(001)-oriented SrRuO3/P4mm-PbTiO3/SrRuO3 heterostructure with SrO-terminated electrodes under short-circuit boundary conditions, 17 cation planes thick, ending in TiO2, cubic perovskite SrRuO3 strained to fit the film, abrupt single-domain model, with Nb in place of all the outermost cations at its top interface, polarized away from the top interface, reached by spontaneous reversal from the opposite polarity | r2SCAN+rVV10 (remark: not checked against measurements; carriers spilled into the film in r2SCAN+rVV10, so barriers and fields reflect a pinned band edge, not the interface) | out-of-plane zero-field polarization of the structure in the film's middle 82.1 μC/cm²